Computed values

AlAsO4 [P3121], gap: G0W0
functional: the Bethe-Salpeter equation (on r²SCAN's bands, from G0W0's gap)
calculated optical gap (first bright exciton, based on the G₀W₀ band gap): 7.19 eV

monoclinic beryllium aluminum sulfide (Be2Al2S5) [C2, monoclinic]
functional: GGA-PBEsol
ion-clamped dielectric constant: 5.37
lowest optical phonon frequency at Γ: 149 cm-1
ω_max(Γ) with LO–TO splitting: 622 cm-1
average frequency ω_avg of the polar lattice vibrations: 347 cm-1

tetragonal vanadium chromium hydride (VCrH3) [P4/nmm, tetragonal]
functional: r²SCAN
V/N: 8 A^3/atom

SrBi6Te [P4/mmm]
functional: r²SCAN
ρ: 8.60 g/cm3
energy above the convex hull of competing phases: 267 meV per atom
crystal binding energy relative to isolated atoms: 2.46 eV atom⁻¹
Fermi-level density of states: 0.41 per eV per atom